Computed values

2H-MoS2, C_i center / r²SCAN+rVV10 (remark: the spin is unsure; a lower state may be missing) / number of unpaired electrons in the -1 charge state 1 / number of unpaired electrons in the -2 charge state 0.0 / C site-projected magnetic moment inside the PAW augmentation sphere, defect charge -1 0.01 μ_B
MgAl2O4 spinel (Fd-3m), Fe on Mg's site / r²SCAN / number of unpaired electrons in the +2 charge state 4 / number of unpaired electrons in the +1 charge state 5 / number of unpaired electrons in the 0 charge state 4 / number of unpaired electrons in the -1 charge state 3 / Fe site-projected magnetic moment inside the PAW augmentation sphere, defect charge +2 3.51 μ_B / Fe site-projected magnetic moment inside the PAW augmentation sphere, defect charge +1 4.07 μ_B
4H-SiC (P63mc), Sb on C's site, on the 2b site with 4 Si neighbours at a mean 1.88 Å / r²SCAN / number of unpaired electrons in the +1 charge state 0.0 / number of unpaired electrons in the 0 charge state 1 / Sb site-projected magnetic moment inside the PAW augmentation sphere, defect charge 0 0.01 μ_B
α-quartz SiO2 (P3221), Pt on Si's site / r²SCAN (remark: the spin is unsure) / number of unpaired electrons in the +2 charge state 0.0 / number of unpaired electrons in the 0 charge state 2 / number of unpaired electrons in the -1 charge state 1 / number of unpaired electrons in the -2 charge state 0.0 / number of unpaired electrons in the -4 charge state 0.0 / Pt site-projected magnetic moment inside the PAW augmentation sphere, defect charge 0 0.95 μ_B
tetragonal ZrO2, Cr_Zr center / r²SCAN (remark: a lower state may be missing) / number of unpaired electrons in the -4 charge state 4
cubic BN, As_B center / r²SCAN / number of unpaired electrons in the +2 charge state 0.0 / number of unpaired electrons in the +1 charge state 1 / number of unpaired electrons in the 0 charge state 0.0 / As site-projected magnetic moment inside the PAW augmentation sphere, defect charge +1 0.24 μ_B
GaN, C_i center / r²SCAN (remark: the spin is unsure; a lower state may be missing) / number of unpaired electrons in the +4 charge state 0.0 / number of unpaired electrons in the +2 charge state 0.0 / number of unpaired electrons in the +1 charge state 1 / number of unpaired electrons in the -1 charge state 1 / C site-projected magnetic moment inside the PAW augmentation sphere, defect charge +1 0.11 μ_B / C site-projected magnetic moment inside the PAW augmentation sphere, defect charge -1 0.33 μ_B
sinoite (Si2ON2), Ni_i center / r²SCAN (remark: a lower state may be missing) / number of unpaired electrons in the +2 charge state 2 / number of unpaired electrons in the +1 charge state 1 / number of unpaired electrons in the 0 charge state 0.0 / number of unpaired electrons in the -1 charge state 1 / number of unpaired electrons in the -2 charge state 0.0 / Ni site-projected magnetic moment inside the PAW augmentation sphere, defect charge +2 1.62 μ_B
monoclinic HfO2 (#14), Sc_Hf center / r²SCAN / number of unpaired electrons in the +1 charge state 0.0 / number of unpaired electrons in the 0 charge state 1 / number of unpaired electrons in the -1 charge state 0.0
tetragonal ordered Ge0.25Si0.75 (#115), Li_Ge center, ordered alloy / r²SCAN (remark: the spin is unsure) / number of unpaired electrons in the 0 charge state 1 / number of unpaired electrons in the -2 charge state 1 / Li site-projected magnetic moment inside the PAW augmentation sphere, defect charge -2 0.04 μ_B
2H-WSe2 (#194), Ir_W center / r²SCAN+rVV10 (remark: the spin is unsure) / number of unpaired electrons in the +1 charge state 0.0 / number of unpaired electrons in the 0 charge state 1 / number of unpaired electrons in the -1 charge state 0.0 / Ir site-projected magnetic moment inside the PAW augmentation sphere, defect charge 0 0.16 μ_B
α-As2Se3, Ge_Se center, 4e Wyckoff site, 2 As neighbours, mean distance 2.43 Å / r²SCAN+rVV10 / number of unpaired electrons in the +2 charge state 0.0 / number of unpaired electrons in the 0 charge state 0.0 / number of unpaired electrons in the -1 charge state 1 / number of unpaired electrons in the -2 charge state 0.0 / Ge site-projected magnetic moment inside the PAW augmentation sphere, defect charge -1 0.01 μ_B
orthorhombic ordered Hf0.5Zr0.5O2 (#65), P_i center / r²SCAN (remark: the spin is unsure; a lower state may be missing) / number of unpaired electrons in the +5 charge state 0.0 / number of unpaired electrons in the +3 charge state 0.0 / number of unpaired electrons in the -1 charge state 0.0 / number of unpaired electrons in the -3 charge state 0.0 / number of unpaired electrons in the -4 charge state 1 / number of unpaired electrons in the -5 charge state 0.0
α-Si3N4, La_Si center, Wyckoff 6c, CN = 4 (N), d_avg = 1.74 Å / r²SCAN (remark: the spin is unsure) / number of unpaired electrons in the +2 charge state 1 / number of unpaired electrons in the +1 charge state 0.0 / number of unpaired electrons in the 0 charge state 1 / number of unpaired electrons in the -1 charge state 0.0
B-Ta2O5 (#15), As_Ta center / r²SCAN / number of unpaired electrons in the +2 charge state 0.0 / number of unpaired electrons in the +1 charge state 1 / number of unpaired electrons in the 0 charge state 0.0 / number of unpaired electrons in the -2 charge state 0.0
AlN, Re_Al center / r²SCAN (remark: the spin is unsure) / number of unpaired electrons in the +4 charge state 0.0 / number of unpaired electrons in the +3 charge state 1 / number of unpaired electrons in the +2 charge state 2 / number of unpaired electrons in the +1 charge state 1 / number of unpaired electrons in the 0 charge state 0.0 / number of unpaired electrons in the -1 charge state 5